{"compound": "rhombohedral Ca₃SiO₅", "space_group": "R3m, #160", "method": "PBE0", "net moment [μB/atom]": 0.0}
{"compound": "CsGd₂CuS₄", "space_group": "Cmcm, #63", "method": "r2SCAN+rVV10", "net moment [μB/atom]": 0.0}
{"compound": "Co₂VO₄", "space_group": "P4₁, #76", "experimental value": "Co2VO4 (spinel, Fd-3m): saturation moment per atom = 0.03 μB (4 K)", "method": "r2SCAN+U", "net moment [μB/atom]": 0.1}
{"compound": "Ag₃In₈Ga", "space_group": "Pm3̄m, #221", "method": "DFT-r2SCAN", "net moment [μB/atom]": 0.0}
{"compound": "Cu8GeS6", "space_group": "Pmn21", "method": "HSEsol", "net moment [μB/atom]": 0.0}
{"compound": "CaLaPt", "space_group": "P4/mmm, #123", "method": "DFT-r2SCAN", "net moment [μB/atom]": 0.0}
{"compound": "TiCu₂", "space_group": "P6/mmm, #191", "method": "optB86b-vdW", "net moment [μB/atom]": 0.0}
{"compound": "Os₇RhSi₈", "space_group": "R3, #146", "method": "DFT-r2SCAN", "net moment [μB/atom]": 0.1}
{"compound": "Y₄As₃Se", "space_group": "I4/mmm, #139", "method": "DFT-r2SCAN", "net moment [μB/atom]": 0.0}
{"compound": "SrWON2", "space_group": "Amm2", "method": "rev-vdW-DF2", "net moment [μB/atom]": 0.0}
{"compound": "MgTaVPt₃Ge₃", "space_group": "Cm, #8", "method": "DFT-r2SCAN", "net moment [μB/atom]": 0.0}
{"compound": "Sr₂Ca₄SnGeS₈", "space_group": "Cm, #8", "method": "r2SCAN+rVV10", "net moment [μB/atom]": 0.0}
{"compound": "Tm₂PdSi₃", "space_group": "P6/mmm, #191", "method": "DFT-r2SCAN", "remark": "4f moments left out", "net moment [μB/atom]": 0.0}
{"compound": "ScSbO₄", "space_group": "I4̄m2, #119", "method": "DFT-r2SCAN", "net moment [μB/atom]": 0.0}
{"compound": "Al2TaN3", "space_group": "P3m1", "method": "DFT-r2SCAN", "net moment [μB/atom]": 0.0}
{"compound": "γ-LiFeO₂", "method": "r2SCAN+U", "net moment [μB/atom]": 0.0}
{"compound": "Rh₂Ge", "space_group": "Fm3̄m, #225", "method": "DFT-PBEsol", "net moment [μB/atom]": 0.0}
{"compound": "ZrO(SeO₃)", "space_group": "Pnma, #62", "method": "DFT-r2SCAN", "net moment [μB/atom]": 0.0}
{"compound": "Ba₃Hg₅", "space_group": "P6₃/mcm, #193", "method": "DFT-r2SCAN", "net moment [μB/atom]": 0.0}
{"compound": "rutile VO2", "space_group": "P42/mnm", "method": "SCAN", "net moment [μB/atom]": 0.0}
{"compound": "TlGeTe₂", "space_group": "P2₁/c, #14", "method": "DFT-r2SCAN", "net moment [μB/atom]": 0.0}
{"compound": "Mg₅SiAs₂", "space_group": "R3̄m, #166", "method": "DFT-r2SCAN", "net moment [μB/atom]": 0.0}
{"compound": "ScMnPd₂", "space_group": "P4/mmm, #123", "method": "DFT-r2SCAN", "net moment [μB/atom]": 0.0}
{"compound": "HfVO₃", "space_group": "R3c, #161", "method": "r2SCAN+U", "net moment [μB/atom]": 0.0}